First-principles data

At the DD-r2SCAN level, Mg on Si's site next to interstitial C in 4H-SiC [P63mc] (in its lowest form at each charge) (remark: not checked against measurements) shows a lowest principal value of the defect elastic dipole, q = -2, Fermi energy at the valence-band maximum (expansion positive) of 15.6 eV, a middle principal elastic dipole moment at charge -2, Fermi level at VBM (sign convention: positive expands the crystal) of 29.9 eV and a largest eigenvalue of the defect force-dipole tensor at charge -2, with the Fermi level at the valence band edge (positive when the defect expands the lattice) of 35.4 eV.
According to DFT-PBEsol, interstitial La in CaF2 [Fm-3m] (in the lowest form on its migration path) (remark: not checked against measurements) has a lowest principal value of the defect elastic dipole, q = +3, Fermi energy at the valence-band maximum (expansion positive) of 21.4 eV, a middle principal elastic dipole moment at charge +3, Fermi level at VBM (sign convention: positive expands the crystal) of 21.4 eV and a largest eigenvalue of the defect force-dipole tensor at charge +3, with the Fermi level at the valence band edge (positive when the defect expands the lattice) of 23.1 eV.
At the DFT (r2SCAN) level, a lithium atom occupying a beryllium lattice site neighboring a beryllium vacancy defect (LiBe–VBe) in wurtzite BeO [P63mc] (lowest-energy configuration for each charge state) (remark: not checked against measurements) shows a lowest eigenvalue of the elastic dipole tensor in charge state 0 (positive for lattice expansion) of 8.0 eV, a middle principal value of the elastic dipole tensor Pij at q = 0 (positive = expands the crystal) of 9.7 eV and a P1 in the 0 charge state (elastic dipole principal values ordered P1 ≥ P2 ≥ P3, positive for dilatation of the crystal) of 10.6 eV.
According to DFT (r2SCAN), a strontium atom occupying a lanthanum lattice site neighboring the hydrogen interstitial (Sr_La–H_i) in hexagonal La2O3 [P-3m1] (lowest-energy configuration for each charge state) (remark: not checked against measurements) has a lowest eigenvalue of the elastic dipole tensor in charge state 0 (positive for lattice expansion) of 1.3 eV, a middle principal value of the elastic dipole tensor Pij at q = 0 (positive = expands the crystal) of 4.8 eV and a P1 in the 0 charge state (elastic dipole principal values ordered P1 ≥ P2 ≥ P3, positive for dilatation of the crystal) of 8.9 eV.
At the DFT (r2SCAN) level, a nickel atom occupying a hafnium lattice site (NiHf) in zircon-type HfSiO4 (lowest-energy configuration for each charge state) (remark: the supercell may bias an open shell's anisotropy; not checked against measurements) shows a lowest principal value of the defect elastic dipole, q = -1, Fermi energy at the valence-band maximum (expansion positive) of -6.4 eV, a middle principal elastic dipole moment at charge -1, Fermi level at VBM (sign convention: positive expands the crystal) of -4.3 eV and a largest eigenvalue of the defect force-dipole tensor at charge -1, with the Fermi level at the valence band edge (positive when the defect expands the lattice) of 0.8 eV.
At the DD-r2SCAN level, F on O's site next to Hf on Si's site in α-quartz SiO2 [P3221] (in its lowest form at each charge) (remark: not checked against measurements) shows a lowest principal value of the defect elastic dipole, q = +1, Fermi energy at the valence-band maximum (expansion positive) of -3.5 eV, a middle principal elastic dipole moment at charge +1, Fermi level at VBM (sign convention: positive expands the crystal) of 1.5 eV and a largest eigenvalue of the defect force-dipole tensor at charge +1, with the Fermi level at the valence band edge (positive when the defect expands the lattice) of 7.2 eV.
At the hybrid DFT (HSE06) level, interstitial Fe in MgO [Fm-3m] (in the lowest form on its migration path) (remark: a rival form or path lies close; the supercell may bias an open shell's anisotropy; not checked against measurements) shows a lowest principal value of the defect elastic dipole, q = +2, Fermi energy at the valence-band maximum (expansion positive) of 13.4 eV, a middle principal elastic dipole moment at charge +2, Fermi level at VBM (sign convention: positive expands the crystal) of 31.3 eV and a largest eigenvalue of the defect force-dipole tensor at charge +2, with the Fermi level at the valence band edge (positive when the defect expands the lattice) of 34.3 eV.
At the hybrid DFT (HSE06) level, a boron atom occupying a gallium lattice site neighboring a cadmium atom occupying a gallium lattice site (BGa–CdGa) in GaN (lowest-energy configuration for each charge state) (remark: not checked against measurements) shows a lowest eigenvalue of the elastic dipole tensor in charge state 0 (positive for lattice expansion) of -8.1 eV, a middle principal value of the elastic dipole tensor Pij at q = 0 (positive = expands the crystal) of -5.2 eV and a P1 in the 0 charge state (elastic dipole principal values ordered P1 ≥ P2 ≥ P3, positive for dilatation of the crystal) of -3.5 eV.
According to hybrid DFT (HSE06), a niobium atom occupying a tin lattice site neighboring a tin vacancy defect (NbSn–VSn) in rutile SnO2 [P42/mnm] (lowest-energy configuration for each charge state) (remark: the supercell may bias an open shell's anisotropy; not checked against measurements) has a lowest principal value of the defect elastic dipole, q = -2, Fermi energy at the valence-band maximum (expansion positive) of 2.0 eV, a middle principal elastic dipole moment at charge -2, Fermi level at VBM (sign convention: positive expands the crystal) of 7.1 eV and a largest eigenvalue of the defect force-dipole tensor at charge -2, with the Fermi level at the valence band edge (positive when the defect expands the lattice) of 13.8 eV.
According to hybrid DFT (HSE06), a scandium atom occupying a germanium lattice site (ScGe) in rutile GeO2 (lowest-energy configuration for each charge state) (remark: not checked against measurements) has a lowest principal value of the defect elastic dipole, q = -1, Fermi energy at the valence-band maximum (expansion positive) of 8.2 eV, a middle principal elastic dipole moment at charge -1, Fermi level at VBM (sign convention: positive expands the crystal) of 17.6 eV and a largest eigenvalue of the defect force-dipole tensor at charge -1, with the Fermi level at the valence band edge (positive when the defect expands the lattice) of 18.5 eV.
At the DD-r2SCAN level, a lanthanum atom occupying a hafnium lattice site neighboring the copper interstitial (La_Hf–Cu_i) in m-HfO2 (lowest-energy configuration for each charge state) (remark: not checked against measurements) shows a lowest principal value of the defect elastic dipole, q = +2, Fermi energy at the valence-band maximum (expansion positive) of 24.7 eV, a middle principal elastic dipole moment at charge +2, Fermi level at VBM (sign convention: positive expands the crystal) of 29.9 eV and a largest eigenvalue of the defect force-dipole tensor at charge +2, with the Fermi level at the valence band edge (positive when the defect expands the lattice) of 33.7 eV.
At the DFT-PBEsol level, Te on As's site next to a vacancy of As in zinc-blende GaAs [F-43m] (in the lowest form on its migration path) (remark: a rival form or path lies close; the same calculation in r2SCAN missed its lab check) shows a lowest principal value of the defect elastic dipole, q = -2, Fermi energy at the valence-band maximum (expansion positive) of -10.0 eV, a middle principal elastic dipole moment at charge -2, Fermi level at VBM (sign convention: positive expands the crystal) of 1.5 eV and a largest eigenvalue of the defect force-dipole tensor at charge -2, with the Fermi level at the valence band edge (positive when the defect expands the lattice) of 2.2 eV.
At the DD-r2SCAN level, As on Ge's site next to Bi on Ge's site in diamond-cubic Ge [Fd-3m] (in its lowest form at each charge) (remark: the pair may not be bound) shows a lowest principal value of the defect elastic dipole, q = +2, Fermi energy at the valence-band maximum (expansion positive) of 9.5 eV, a middle principal elastic dipole moment at charge +2, Fermi level at VBM (sign convention: positive expands the crystal) of 10.1 eV and a largest eigenvalue of the defect force-dipole tensor at charge +2, with the Fermi level at the valence band edge (positive when the defect expands the lattice) of 10.1 eV.
According to HSEsol, Sc on Al's site in rhombohedral LaAlO3 [R-3c] (in its lowest form at each charge) (remark: rough, as the host's stress is far from linear; the supercell may bias an open shell's anisotropy; not checked against measurements) has a lowest principal value of the defect elastic dipole, q = +1, Fermi energy at the valence-band maximum (expansion positive) of 10.2 eV, a middle principal elastic dipole moment at charge +1, Fermi level at VBM (sign convention: positive expands the crystal) of 20.1 eV and a largest eigenvalue of the defect force-dipole tensor at charge +1, with the Fermi level at the valence band edge (positive when the defect expands the lattice) of 20.3 eV.
At the DFT (r2SCAN) level, Hf on Al's site next to Zr on Al's site in alpha-Al2O3 [R-3c] (in its lowest form at each charge) (remark: the supercell may bias an open shell's anisotropy; not checked against measurements) shows a lowest principal value of the defect elastic dipole, q = +1, Fermi energy at the valence-band maximum (expansion positive) of 32.2 eV, a middle principal elastic dipole moment at charge +1, Fermi level at VBM (sign convention: positive expands the crystal) of 36.3 eV and a largest eigenvalue of the defect force-dipole tensor at charge +1, with the Fermi level at the valence band edge (positive when the defect expands the lattice) of 36.3 eV.
At the hybrid DFT (HSE06) level, Pt on Zn's site in wurtzite ZnO [P63mc] (in its lowest form at each charge) (remark: the spin is unsure; not checked against measurements) shows a lowest principal value of the defect elastic dipole, q = +2, Fermi energy at the valence-band maximum (expansion positive) of 7.4 eV, a middle principal elastic dipole moment at charge +2, Fermi level at VBM (sign convention: positive expands the crystal) of 14.3 eV and a largest eigenvalue of the defect force-dipole tensor at charge +2, with the Fermi level at the valence band edge (positive when the defect expands the lattice) of 14.3 eV.
At the DD-r2SCAN level, a molybdenum atom occupying a zirconium lattice site (MoZr) in monoclinic ZrO2 (lowest-energy configuration for each charge state) (remark: the supercell may bias an open shell's anisotropy; not checked against measurements) shows a lowest eigenvalue of the elastic dipole tensor in charge state 0 (positive for lattice expansion) of -6.2 eV, a middle principal value of the elastic dipole tensor Pij at q = 0 (positive = expands the crystal) of -5.6 eV and a P1 in the 0 charge state (elastic dipole principal values ordered P1 ≥ P2 ≥ P3, positive for dilatation of the crystal) of -2.7 eV.
At the DD-r2SCAN level, a carbon atom occupying a silicon lattice site neighboring a germanium atom occupying a silicon lattice site (CSi–GeSi) in beta-Si3N4 (lowest-energy configuration for each charge state) (remark: the supercell may bias an open shell's anisotropy; not checked against measurements) shows a lowest principal value of the defect elastic dipole, q = -1, Fermi energy at the valence-band maximum (expansion positive) of -8.0 eV, a middle principal elastic dipole moment at charge -1, Fermi level at VBM (sign convention: positive expands the crystal) of -3.8 eV and a largest eigenvalue of the defect force-dipole tensor at charge -1, with the Fermi level at the valence band edge (positive when the defect expands the lattice) of 13.3 eV.
According to hybrid DFT (HSE06), a silicon atom occupying an indium lattice site neighboring a zinc atom occupying an indium lattice site (SiIn–ZnIn) in bixbyite In2O3 [Ia-3] (lowest-energy configuration for each charge state) (remark: not checked against measurements) has a lowest eigenvalue of the elastic dipole tensor in charge state 0 (positive for lattice expansion) of -16.3 eV, a middle principal value of the elastic dipole tensor Pij at q = 0 (positive = expands the crystal) of -11.5 eV and a P1 in the 0 charge state (elastic dipole principal values ordered P1 ≥ P2 ≥ P3, positive for dilatation of the crystal) of -8.2 eV.
At the DFT (r2SCAN) level, Bi on Si's site next to Te on Si's site in diamond cubic Si [Fd-3m] (in its lowest form at each charge) (remark: the pair may not be bound) shows a lowest principal value of the defect elastic dipole, q = +3, Fermi energy at the valence-band maximum (expansion positive) of 16.7 eV, a middle principal elastic dipole moment at charge +3, Fermi level at VBM (sign convention: positive expands the crystal) of 18.8 eV and a largest eigenvalue of the defect force-dipole tensor at charge +3, with the Fermi level at the valence band edge (positive when the defect expands the lattice) of 18.8 eV.
At the DD-r2SCAN level, a zinc atom occupying a gallium lattice site neighboring the lithium interstitial (Zn_Ga–Li_i) in monoclinic Ga2O3 (lowest-energy configuration for each charge state) (remark: the supercell may bias an open shell's anisotropy; not checked against measurements) shows a lowest principal value of the defect elastic dipole, q = +1, Fermi energy at the valence-band maximum (expansion positive) of 2.9 eV, a middle principal elastic dipole moment at charge +1, Fermi level at VBM (sign convention: positive expands the crystal) of 8.9 eV and a largest eigenvalue of the defect force-dipole tensor at charge +1, with the Fermi level at the valence band edge (positive when the defect expands the lattice) of 17.7 eV.
At the DFT-PBEsol level, Al on Zn's site next to a vacancy of Zn in zinc-blende ZnS [F-43m] (in the lowest form on its migration path) (remark: not checked against measurements) shows a lowest principal value of the defect elastic dipole, q = -1, Fermi energy at the valence-band maximum (expansion positive) of -5.4 eV, a middle principal elastic dipole moment at charge -1, Fermi level at VBM (sign convention: positive expands the crystal) of -5.3 eV and a largest eigenvalue of the defect force-dipole tensor at charge -1, with the Fermi level at the valence band edge (positive when the defect expands the lattice) of -4.9 eV.
According to hybrid DFT (HSE06), a sulfur atom occupying a nitrogen lattice site neighboring a titanium atom occupying an aluminum lattice site (SN–TiAl) in AlN (lowest-energy configuration for each charge state) (remark: not checked against measurements) has a lowest principal value of the defect elastic dipole, q = +1, Fermi energy at the valence-band maximum (expansion positive) of 19.7 eV, a middle principal elastic dipole moment at charge +1, Fermi level at VBM (sign convention: positive expands the crystal) of 21.0 eV and a largest eigenvalue of the defect force-dipole tensor at charge +1, with the Fermi level at the valence band edge (positive when the defect expands the lattice) of 21.8 eV.
According to DFT (r2SCAN), a carbon atom occupying an oxygen lattice site neighboring a tantalum atom occupying a hafnium lattice site (CO–TaHf) in ZrHfO4 [Pc] (ordered alloy, lowest-energy configuration for each charge state) (remark: not checked against measurements) has a lowest principal value of the defect elastic dipole, q = +3, Fermi energy at the valence-band maximum (expansion positive) of 0.2 eV, a middle principal elastic dipole moment at charge +3, Fermi level at VBM (sign convention: positive expands the crystal) of 7.5 eV and a largest eigenvalue of the defect force-dipole tensor at charge +3, with the Fermi level at the valence band edge (positive when the defect expands the lattice) of 10.2 eV.
At the hybrid DFT (HSE06) level, a cadmium vacancy defect neighboring a cadmium vacancy defect (VCd–VCd) in CdTe (lowest-energy configuration for each charge state) (remark: the pair may not be bound; not checked against measurements) shows a lowest principal value of the defect elastic dipole, q = -3, Fermi energy at the valence-band maximum (expansion positive) of -13.0 eV, a middle principal elastic dipole moment at charge -3, Fermi level at VBM (sign convention: positive expands the crystal) of -11.2 eV and a largest eigenvalue of the defect force-dipole tensor at charge -3, with the Fermi level at the valence band edge (positive when the defect expands the lattice) of -10.4 eV.
At the DD-r2SCAN level, a fluorine atom occupying an oxygen lattice site neighboring a nitrogen atom occupying an oxygen lattice site (FO–NO) in zircon-type ZrSiO4 (lowest-energy configuration for each charge state) (remark: not checked against measurements) shows a lowest eigenvalue of the elastic dipole tensor in charge state 0 (positive for lattice expansion) of 2.0 eV, a middle principal value of the elastic dipole tensor Pij at q = 0 (positive = expands the crystal) of 2.9 eV and a P1 in the 0 charge state (elastic dipole principal values ordered P1 ≥ P2 ≥ P3, positive for dilatation of the crystal) of 9.3 eV.
According to DD-r2SCAN, arsenic at a substitutional site neighboring the carbon self-interstitial (As_C–C_i) in diamond (C) (lowest-energy configuration for each charge state) has a lowest eigenvalue of the elastic dipole tensor in charge state 0 (positive for lattice expansion) of 36.4 eV, a middle principal value of the elastic dipole tensor Pij at q = 0 (positive = expands the crystal) of 49.0 eV and a P1 in the 0 charge state (elastic dipole principal values ordered P1 ≥ P2 ≥ P3, positive for dilatation of the crystal) of 97.9 eV.